| compound | case | theory | remark | upper-limit log10 k (k in s⁻¹) at 300 °C with 100 Pa of N2 as bath gas |
|---|---|---|---|---|
| gas-phase reaction NbCp(CO)4 → Nb(CO)4 + Cp | - | a collision-limit estimate on CCSD(T)//PBE0-D3(BJ) with Lindemann falloff | not checked against measurements | -21.8 |
| the gas-phase reaction cyclo[C(CH2CH3)(SiCl3)CHCHCHCH] → cyclo[C(SiCl3)CHCHCHCH] + C2H5 | - | a collision-limit estimate on ωB97M-V//PBE0-D3(BJ) with Lindemann falloff | not checked against measurements | -5.7 |
| gas-phase reaction CH2CHNH2 → CH2CHNH + H | - | a collision-limit estimate on ωB97M-V//PBE0-D3(BJ) with Lindemann falloff | not checked against measurements | -17.5 |
| gas-phase reaction SiBr3Cl → SiBr3 + Cl | - | a collision-limit estimate on PBE0-D3(BJ) with Lindemann falloff | not checked against measurements | -22.1 |
| the gas-phase reaction AlH2(MeCp) → AlH3 + cyclo[C(CH2)CHCHCHCH] | - | transition-state theory on PBE0-D3(BJ) with Lindemann falloff | the same calculation in ωB97M-V missed its lab check on main-group rates; the saddle lies below the separated products; a bond opens before this saddle, over an unknown barrier | -4.5 |
| the gas-phase reaction SiH3OH → SiH2OH + H | - | a collision-limit estimate on PBE0-D3(BJ) with Lindemann falloff | not checked against measurements | -17.8 |
| gas-phase reaction Rh(Me-amd)(CO)2 → Rh(CO)2 + Me-amd | Me-amd: N,N'-dimethylacetamidinate | a collision-limit estimate on ωB97M-V//PBE0-D3(BJ) with Lindemann falloff | not checked against measurements; unsure, as CCSD(T) disagrees | -13.4 |
| the gas-phase reaction SiI3CH2CHCH2 → CH2CHCH2 + SiI3 | - | a collision-limit estimate on ωB97M-V//PBE0-D3(BJ) with Lindemann falloff | not checked against measurements | -7.6 |
| gas-phase reaction Al(CH3CH2CH2CH2)(CH3)2 → Al(CH3CH2CH2CH2)(CH3) + CH3 | - | a collision-limit estimate on PBE0-D3(BJ) with Lindemann falloff | not checked against measurements | -12.1 |
| the gas-phase reaction Al(CH3CH(CH3)O)Cl2 → AlCl2 + CH3CH(CH3)O | - | a collision-limit estimate on ωB97M(2)//PBE0-D3(BJ) with Lindemann falloff | not checked against measurements | -23.9 |
| gas-phase reaction F2 → 2 F | - | a collision-limit estimate on r²SCAN-D4//PBE0-D3(BJ) with Lindemann falloff | not checked against measurements | -6.8 |
| the gas-phase reaction Ni(tmeda)Cl2 → NiCl2 + tmeda | tmeda: tetramethylethylenediamine | a collision-limit estimate on ωB97M(2)//PBE0-D3(BJ) with Lindemann falloff | not checked against measurements | -3.0 |
| gas-phase reaction Rh(cod)Cp → Rh(cyclo[CH2CH2CHCHCH2CHCHCH])Cp + H | cod: 1,5-cyclooctadiene | a collision-limit estimate on r²SCAN-D4//PBE0-D3(BJ) with Lindemann falloff | not checked against measurements | -14.8 |
| the gas-phase reaction Al(EtCp)Cl2 → Al(EtCp)Cl + Cl | - | a collision-limit estimate on r²SCAN-D4//PBE0-D3(BJ) with Lindemann falloff | not checked against measurements | -25.3 |
| gas-phase reaction RhH(CO)4 → RhH(CO)3 + CO | - | a collision-limit estimate on ωB97M(2)//PBE0-D3(BJ) with Lindemann falloff | not checked against measurements | 5.9 |
| gas-phase reaction RuOF3 → RuF3 + O | - | a collision-limit estimate on PBE0-D3(BJ) with Lindemann falloff | not checked against measurements | -18.2 |